Computed values

Q: What does rVV10 give for C<sub>12</sub>H<sub>12</sub>O<sub>4</sub> [C2/m, no. 12] (at 4.5 GPa) (remark: doubtful)?
A: The directional harmonic mean hole mass ⟨1/m<sub>h</sub>*⟩⁻¹ is 1.350 m_e.

Q: What does r²SCAN give for PbNbNO<sub>2</sub> [P4/mmm, no. 123] (remark: doubtful: the gap is so narrow that the bands may be inverted)?
A: The directional harmonic mean hole mass ⟨1/m<sub>h</sub>*⟩⁻¹ is 0.339 m_e.

Q: What does PBEsol give for Ti<sub>2</sub>NbWC<sub>3</sub> [Cm, no. 8] (remark: doubtful: the average over energy may be far from the value at the Fermi level itself, and can even change the other way)?
A: The DOS near E<sub>F</sub> (about ±0.2 eV) is 0.384 states/eV per atom.

Task: estimate the EAM (force field) result for PtCu<sub>2</sub>Al<sub>3</sub> [P4/mmm, no. 123] (remark: doubtful: it relaxed to a cell whose proportions differ from the given one's by over 8%; without LO-TO splitting).
Answer: highest phonon wavenumber at q = 0 (without LO–TO splitting) 288 cm^-1